Calculated properties

## T-phase (P42/nmc) HfO₂ (112) film with 8 layers of metal ions and vacuum on both sides, orientation given for a 3.6 × 3.6 × 5.2 Å bulk cell, each surface carrying 1 adsorbed H₂O per 36 Å²
PBEsol on r2SCAN+rVV10 geometries results
remark: the same calculation in r2SCAN+rVV10 missed its lab check; it may have no barrier to the lower form; only metastable
surface energy (mean of both faces, relative to the crystal and free H2O at 0 K): 0.62 J/m2
energy change from the bare film (per H2O taken up, negative if favorable): -2.459 eV

## CuAl₂ in #140, (111)-oriented surface, outer planes as cut: Al2/Al/Cu2/Al at depths of 0.0/0.6/0.8/1.0 Å, axes: 6.0 × 6.0 × 4.9 Å
optB88-vdW//rev-vdW-DF2 results
remark: not checked against measurements
surface energy (at mid-range chemical potentials): 1.22 J/m2

## M-phase (P21/c) ZrO₂ (1̄01) film with 8 layers of metal ions and vacuum on both sides, adsorbate density 3 NH₃/35 Å² on each face
r2SCAN on r2SCAN+rVV10 geometries results
remark: not checked against measurements
surface energy (mean of both faces, relative to the crystal and free NH3 at 0 K): 0.29 J/m2
energy relative to the bulk monoclinic (P21/c) phase and free NH3 at 0 K: 81.5 meV per cation
energy change from the bare film (per NH3 taken up, negative if favorable): -0.861 eV

## a free-standing (210) film of 2 cation layers cut from brookite (Pbca) TiO2, indexed on a 9.2 × 5.4 × 5.1 Å cell, bare
r2SCAN on r2SCAN+rVV10 geometries results
remark: not checked against measurements
surface energy (mean of both faces): 0.79 J/m2
magnitude of the difference between its faces' vacuum levels: 0.00 eV

## CoSi in #198, (210)-oriented surface, outer planes as cut: CoSi/CoSi/CoSi/Si at depths of 0.0/1.4/1.6/1.7 Å
RPBE//rev-vdW-DF2 results
remark: not checked against measurements
surface energy: 2.42 J/m2

## unsupported (100) nanosheet of 6 cation layers taken from the θ polymorph of Al₂O₃ (C2/m), indexed on a 11.8 × 2.9 × 5.6 Å cell, 2×1 cell, with 2 × (O replaced by 2 F) on each face per 33 Å² cell
PBEsol on r2SCAN+rVV10 geometries results
remark: not checked against measurements
surface energy (mean of both faces, relative to the crystal and free HF and H2O at 0 K): 0.12 J/m2
energy relative to the bulk α (corundum, R-3c) phase and free HF and H2O at 0 K: 115.7 meV per cation
energy of the crystal that it was cut from relative to the bulk α (corundum, R-3c) phase: 94.7 meV per cation
energy change from the bare film (per O replaced by 2 F, taking up HF and giving off H2O, negative if favorable): -0.616 eV
magnitude of the difference between its faces' vacuum levels: 0.00 eV

## Mo in #229, (9 9 2̄) facet, off-cut from (110), not reconstructed
r2SCAN+rVV10 on rescaled PBEsol geometries results
remark: not checked against measurements
surface energy: 3.53 J/m2

## M-phase (P21/c) Hf₀.₅Zr₀.₅O₂ (010) film with 6 layers of metal ions and vacuum on both sides, 27 Å² in-plane cell with alternate Hf and Zr layers, 2 O removed and 2 NH substituted at each of the two surfaces
one-shot HSE06 on r2SCAN+rVV10 orbitals and geometries results
remark: not checked against measurements
surface energy (mean of both faces, relative to the crystal and free NH3 and H2O at 0 K): 2.56 J/m2
energy relative to the bulk monoclinic (P21/c) phase and free NH3 and H2O at 0 K: 706.6 meV per cation
energy change from the bare film (per O replaced by NH, taking up NH3 and giving off H2O, negative if favorable): 0.996 eV

## a free-standing (100) film of 8 cation layers cut from rock salt (Fm-3m) MgO, 2×2 cell, with 1 H2O taken up on each face per 35 Å² cell
one-shot HSE06 on r2SCAN+rVV10 orbitals and geometries results
remark: the same calculation in r2SCAN+rVV10 missed its lab check
surface energy (mean of both faces, relative to the crystal and free H2O at 0 K): 0.78 J/m2
energy change from the bare film (per H2O taken up, negative if favorable): -0.439 eV

## PtSi in #62, (011)-oriented surface, outer planes as cut: Si2/Si2/Pt2/Pt2 at depths of 0.0/1.0/1.9/2.2 Å, axes: 5.7 × 3.6 × 6.0 Å
rev-vdW-DF2 results
remark: not checked against measurements; the surface reconstructs far from this termination
surface energy (at mid-range chemical potentials): 1.77 J/m2
surface energy (Si-poor limit): 1.99 J/m2
surface energy (Si-rich limit): 1.56 J/m2

## IrSi in #62, (110)-oriented surface, outer planes as cut: Si/Si/Ir2/Si at depths of 0.0/0.4/0.9/1.4 Å, axes: 5.6 × 3.3 × 6.3 Å
r2SCAN+rVV10//rev-vdW-DF2 results
remark: not checked against measurements
surface energy (at mid-range chemical potentials): 2.24 J/m2

## TiSi₂ in #70, (111)-oriented surface, outer planes as cut: Si/Ti/Ti/Si at depths of 0.0/0.3/1.3/1.6 Å, axes: 4.8 × 8.3 × 8.5 Å
rev-vdW-DF2 results
remark: not checked against measurements
surface energy (at mid-range chemical potentials): 2.27 J/m2
surface energy (Si-poor limit): 2.24 J/m2
surface energy (Si-rich limit): 2.30 J/m2